DFT results

SrCaAs$_{2}$ (P$\bar{6}$2m) was studied in r2SCAN+SOC (remark: The undoped crystal's own electrons and holes change the coefficient by 10 μV/K or more up to 10¹⁸ per cm³ at 300 K, up to 10¹⁹ at 600 K and up to 10²⁰ at 900 K, and the second set's often at heavier doping and lower temperature too. Those values, of which some even have their sign reversed, hang on the gap, and on giving electrons and holes the same relaxation time. r2SCAN usually makes a gap too narrow. HSE06 gives these bands a gap of 0.57 eV), where its intrinsic S at room temperature (DOS scattering model) equals 269 uV/K, its intrinsic S at T = 600 K (DOS scattering model) equals 71 uV/K and its intrinsic S at T = 900 K (DOS scattering model) equals -12 uV/K.
Within r2SCAN+SOC, BaZn2P2 (I4/mmm) (remark: The undoped crystal's own electrons and holes change the coefficient by 10 μV/K or more up to 10¹⁸ per cm³ at 300 K, up to 10¹⁹ at 600 K and up to 10²⁰ at 900 K, and the second set's often at heavier doping and lower temperature too. Those values, of which some even have their sign reversed, hang on the gap, and on giving electrons and holes the same relaxation time. r2SCAN usually makes a gap too narrow. HSE06 gives these bands a gap of 0.53 eV) is found to have an intrinsic S at room temperature (DOS scattering model) of -131 uV/K, an intrinsic S at T = 600 K (DOS scattering model) of -126 uV/K and an intrinsic S at T = 900 K (DOS scattering model) of -127 uV/K.
Within r2SCAN+SOC, Zr$_{2}$Pt$_{2}$InSb (I$\bar{4}$2d) (remark: The undoped crystal's own electrons and holes change the coefficient by 10 μV/K or more up to 10¹⁹ per cm³ at 900 K, and the second set's often at heavier doping and lower temperature too. Those values hang on the gap, and on giving electrons and holes the same relaxation time. HSE06 gives these bands a gap of 1.16 eV) is found to have an intrinsic S at T = 600 K (DOS scattering model) of 105 uV/K and an intrinsic S at T = 900 K (DOS scattering model) of -22 uV/K.
K$_{2}$AgBi (Cmcm) was studied in HSE06+SOC, where its intrinsic S at T = 600 K (DOS scattering model) equals -885 uV/K and its intrinsic S at T = 900 K (DOS scattering model) equals -571 uV/K.
Within r2SCAN+SOC, BeSiSb$_{2}$ (I$\bar{4}$2d) (remark: The undoped crystal's own electrons and holes change the coefficient by 10 μV/K or more up to 10¹⁸ per cm³ at 600 K and up to 10¹⁹ at 900 K, and the second set's often at heavier doping and lower temperature too. Those values hang on the gap, and on giving electrons and holes the same relaxation time. r2SCAN usually makes a gap too narrow. HSE06 gives these bands a gap of 0.73 eV) is found to have an intrinsic S at room temperature (DOS scattering model) of 298 uV/K, an intrinsic S at T = 600 K (DOS scattering model) of 168 uV/K and an intrinsic S at T = 900 K (DOS scattering model) of 127 uV/K.
Ba$_{3}$(BO$_{3}$)As (P6$_{3}$/mmc) was studied in r2SCAN+SOC, where its intrinsic S at T = 900 K (DOS scattering model) equals 342 uV/K.
Within r2SCAN+SOC, ZnIn2SnSb4 (I-42m) (remark: The undoped crystal's own electrons and holes change the coefficient by 10 μV/K or more up to 10¹⁹ per cm³ at 300 K, up to 10¹⁹ at 600 K and up to 10²⁰ at 900 K, and the second set's often at heavier doping and lower temperature too. Those values, of which some even have their sign reversed, hang on the gap, and on giving electrons and holes the same relaxation time. r2SCAN usually makes a gap too narrow. HSE06 gives these bands a gap of 0.22 eV) is found to have an intrinsic S at room temperature (DOS scattering model) of -45 uV/K, an intrinsic S at T = 600 K (DOS scattering model) of -24 uV/K and an intrinsic S at T = 900 K (DOS scattering model) of -23 uV/K.
Within HSE06+SOC, SrCdBi$_{2}$ (I4/mmm) is found to have an intrinsic S at room temperature (DOS scattering model) of -114 uV/K, an intrinsic S at T = 600 K (DOS scattering model) of -108 uV/K and an intrinsic S at T = 900 K (DOS scattering model) of -108 uV/K.
WMo$_{3}$Te$_{6}$Se$_{2}$ (P$\bar{6}$m2) was studied in r2SCAN+SOC (remark: The undoped crystal's own electrons and holes change the coefficient by 10 μV/K or more up to 10¹⁹ per cm³ at 600 K and up to 10²⁰ at 900 K, and the second set's often at heavier doping and lower temperature too. Those values, of which some even have their sign reversed, hang on the gap, and on giving electrons and holes the same relaxation time. r2SCAN usually makes a gap too narrow), where its intrinsic S at room temperature (DOS scattering model) equals -625 uV/K, its intrinsic S at T = 600 K (DOS scattering model) equals -383 uV/K and its intrinsic S at T = 900 K (DOS scattering model) equals -279 uV/K.
Within HSE06+SOC, Be2SnSiP4 (I-4) is found to have an intrinsic S at T = 900 K (DOS scattering model) of -236 uV/K.
Cu$_{3}$TaSe$_{3}$S (R3m) was studied in r2SCAN+SOC, where its intrinsic S at T = 900 K (DOS scattering model) equals 411 uV/K.
Within HSE06+SOC, Zr$_{2}$Ru$_{3}$Sb$_{2}$ (R3m) is found to have an intrinsic S at T = 900 K (DOS scattering model) of 620 uV/K.
SrP$_{2}$ (P2$_{1}$/c) was studied in HSE06+SOC, where its intrinsic S at T = 900 K (DOS scattering model) equals -532 uV/K.
Within r2SCAN+SOC, Zn$_{2}$GeSiAs$_{4}$ (I$\bar{4}$2m) (remark: The undoped crystal's own electrons and holes change the coefficient by 10 μV/K or more up to 10¹⁹ per cm³ at 300 K, up to 10²⁰ at 600 K and up to 10²⁰ at 900 K, and the second set's often at heavier doping and lower temperature too. Those values, of which some even have their sign reversed, hang on the overlap, and on giving electrons and holes the same relaxation time. r2SCAN can close a real gap. HSE06 gives these bands a gap of 0.35 eV) is found to have an intrinsic S at room temperature (DOS scattering model) of -86 uV/K, an intrinsic S at T = 600 K (DOS scattering model) of -93 uV/K and an intrinsic S at T = 900 K (DOS scattering model) of -86 uV/K.
Within r2SCAN+SOC, Bi$_{4}$SiSe$_{7}$ (P$\bar{3}$m1) (remark: The undoped crystal's own electrons and holes change the coefficient by 10 μV/K or more up to 10¹⁹ per cm³ at 300 K, up to 10²⁰ at 600 K and up to 10²¹ at 900 K, and the second set's often at heavier doping and lower temperature too. Those values, of which some even have their sign reversed, hang on the gap, and on giving electrons and holes the same relaxation time. r2SCAN usually makes a gap too narrow. HSE06 gives these bands a gap of 0.22 eV) is found to have an intrinsic S at room temperature (DOS scattering model) of -172 uV/K, an intrinsic S at T = 600 K (DOS scattering model) of -88 uV/K and an intrinsic S at T = 900 K (DOS scattering model) of -67 uV/K.
Within r2SCAN+SOC, Cu3SbSe4 (I-42m) (remark: The undoped crystal's own electrons and holes change the coefficient by 10 μV/K or more up to 10²¹ per cm³ at 300 K, up to 10²¹ at 600 K and up to 10²¹ at 900 K, and the second set's often at heavier doping and lower temperature too. Those values hang on the overlap, and on giving electrons and holes the same relaxation time. r2SCAN can close a real gap. HSE06 gives these bands no gap) is found to have an intrinsic S at room temperature (DOS scattering model) of 12 uV/K, an intrinsic S at T = 600 K (DOS scattering model) of 17 uV/K and an intrinsic S at T = 900 K (DOS scattering model) of 20 uV/K.
Within HSE06+SOC, Cd2SeS (P-4m2) is found to have an intrinsic S at T = 900 K (DOS scattering model) of -934 uV/K.
Cu2BeSnTe4 (I-4) was studied in HSE06+SOC, where its intrinsic S at room temperature (DOS scattering model) equals 148 uV/K, its intrinsic S at T = 600 K (DOS scattering model) equals -12 uV/K and its intrinsic S at T = 900 K (DOS scattering model) equals -11 uV/K.
CuScZrSe4 (Imma) was studied in r2SCAN+SOC (remark: The undoped crystal's own electrons and holes change the coefficient by 10 μV/K or more up to 10¹⁹ per cm³ at 300 K, up to 10²⁰ at 600 K and up to 10²⁰ at 900 K, and the second set's often at heavier doping and lower temperature too. Those values, of which some even have their sign reversed, hang on the overlap, and on giving electrons and holes the same relaxation time. r2SCAN can close a real gap. HSE06 gives these bands a gap of 0.31 eV), where its intrinsic S at room temperature (DOS scattering model) equals -45 uV/K, its intrinsic S at T = 600 K (DOS scattering model) equals -55 uV/K and its intrinsic S at T = 900 K (DOS scattering model) equals -47 uV/K.
Within r2SCAN+SOC, tetragonal CsAuCl$_{3}$ perovskite (I4/mmm) (remark: The undoped crystal's own electrons and holes change the coefficient by 10 μV/K or more up to 10¹⁸ per cm³ at 600 K and up to 10¹⁹ at 900 K, and the second set's often at heavier doping and lower temperature too. Those values, of which some even have their sign reversed, hang on the gap, and on giving electrons and holes the same relaxation time. r2SCAN usually makes a gap too narrow. HSE06 gives these bands a gap of 0.94 eV) is found to have an intrinsic S at room temperature (DOS scattering model) of 202 uV/K, an intrinsic S at T = 600 K (DOS scattering model) of -18 uV/K and an intrinsic S at T = 900 K (DOS scattering model) of -62 uV/K.
Na$_{3}$As (P6$_{3}$/mmc) was studied in HSE06+SOC, where its intrinsic S at T = 600 K (DOS scattering model) equals -514 uV/K and its intrinsic S at T = 900 K (DOS scattering model) equals -321 uV/K.
Within r2SCAN+SOC, AgHg$_{2}$InS$_{4}$ (Cm) (remark: The undoped crystal's own electrons and holes change the coefficient by 10 μV/K or more up to 10¹⁹ per cm³ at 300 K, up to 10²⁰ at 600 K and up to 10²⁰ at 900 K, and the second set's often at heavier doping and lower temperature too. Those values, of which some even have their sign reversed, hang on the gap, and on giving electrons and holes the same relaxation time. r2SCAN usually makes a gap too narrow. HSE06 gives these bands a gap of 0.68 eV) is found to have an intrinsic S at room temperature (DOS scattering model) of -112 uV/K, an intrinsic S at T = 600 K (DOS scattering model) of -71 uV/K and an intrinsic S at T = 900 K (DOS scattering model) of -60 uV/K.
WMo3Te2Se6 (P3m1) was studied in HSE06+SOC, where its intrinsic S at T = 600 K (DOS scattering model) equals -391 uV/K and its intrinsic S at T = 900 K (DOS scattering model) equals -250 uV/K.
Within r2SCAN+SOC, LaTeCl (P4/nmm) (remark: The undoped crystal's own electrons and holes change the coefficient by 10 μV/K or more up to 10¹⁹ per cm³ at 900 K, and the second set's often at heavier doping and lower temperature too. Those values hang on the gap, and on giving electrons and holes the same relaxation time. r2SCAN usually makes a gap too narrow. HSE06 gives these bands a gap of 0.89 eV) is found to have an intrinsic S at T = 600 K (DOS scattering model) of -461 uV/K and an intrinsic S at T = 900 K (DOS scattering model) of -348 uV/K.
Ba2MgGa2P4 (C2/m) was studied in r2SCAN+SOC (remark: The undoped crystal's own electrons and holes change the coefficient by 10 μV/K or more up to 10¹⁹ per cm³ at 600 K and up to 10²⁰ at 900 K, and the second set's often at heavier doping and lower temperature too. Those values, of which some even have their sign reversed, hang on the gap, and on giving electrons and holes the same relaxation time. r2SCAN usually makes a gap too narrow. HSE06 gives these bands a gap of 0.91 eV), where its intrinsic S at room temperature (DOS scattering model) equals -686 uV/K, its intrinsic S at T = 600 K (DOS scattering model) equals -313 uV/K and its intrinsic S at T = 900 K (DOS scattering model) equals -237 uV/K.
AlPSe$_{2}$S$_{2}$ (P222) was studied in r2SCAN+SOC, where its intrinsic S at T = 900 K (DOS scattering model) equals 115 uV/K.
VRuAs (F$\bar{4}$3m) was studied in r2SCAN+SOC (remark: The undoped crystal's own electrons and holes change the coefficient by 10 μV/K or more up to 10¹⁹ per cm³ at 600 K and up to 10²⁰ at 900 K, and the second set's often at heavier doping and lower temperature too. Those values, of which some even have their sign reversed, hang on the gap, and on giving electrons and holes the same relaxation time. r2SCAN usually makes a gap too narrow. HSE06 gives these bands a gap of 1.08 eV), where its intrinsic S at room temperature (DOS scattering model) equals -558 uV/K, its intrinsic S at T = 600 K (DOS scattering model) equals -291 uV/K and its intrinsic S at T = 900 K (DOS scattering model) equals -177 uV/K.
MgHgSe$_{2}$ (Pmn2$_{1}$) was studied in r2SCAN+SOC (remark: The undoped crystal's own electrons and holes change the coefficient by 10 μV/K or more up to 10¹⁸ per cm³ at 900 K, and the second set's often at heavier doping and lower temperature too. Those values hang on the gap, and on giving electrons and holes the same relaxation time. r2SCAN usually makes a gap too narrow. HSE06 gives these bands a gap of 1.28 eV), where its intrinsic S at T = 600 K (DOS scattering model) equals -706 uV/K and its intrinsic S at T = 900 K (DOS scattering model) equals -472 uV/K.
Ba$_{2}$Cu$_{2}$ZrS$_{5}$ (C2/m) was studied in r2SCAN+SOC (remark: The undoped crystal's own electrons and holes change the coefficient by 10 μV/K or more up to 10¹⁹ per cm³ at 600 K and up to 10²⁰ at 900 K, and the second set's often at heavier doping and lower temperature too. Those values, of which some even have their sign reversed, hang on the gap, and on giving electrons and holes the same relaxation time. r2SCAN usually makes a gap too narrow. HSE06 gives these bands a gap of 0.95 eV), where its intrinsic S at room temperature (DOS scattering model) equals -100 uV/K, its intrinsic S at T = 600 K (DOS scattering model) equals -90 uV/K and its intrinsic S at T = 900 K (DOS scattering model) equals -107 uV/K.
CdZnSeS (P3m1) was studied in r2SCAN+SOC, where its intrinsic S at T = 900 K (DOS scattering model) equals -908 uV/K.
Within HSE06+SOC, NbRhGe (Pnma) is found to have an intrinsic S at room temperature (DOS scattering model) of -5 uV/K, an intrinsic S at T = 600 K (DOS scattering model) of -18 uV/K and an intrinsic S at T = 900 K (DOS scattering model) of -19 uV/K.
D024 ZrPt$_{3}$ was studied in r2SCAN+SOC (remark: The undoped crystal's own electrons and holes change the coefficient by 10 μV/K or more up to 10²⁰ per cm³ at 300 K, up to 10²¹ at 600 K and up to 10²¹ at 900 K, and the second set's often at heavier doping and lower temperature too. Those values, of which some even have their sign reversed, hang on the overlap, and on giving electrons and holes the same relaxation time. HSE06 gives these bands no gap), where its intrinsic S at room temperature (DOS scattering model) equals 13 uV/K, its intrinsic S at T = 600 K (DOS scattering model) equals 20 uV/K and its intrinsic S at T = 900 K (DOS scattering model) equals 18 uV/K.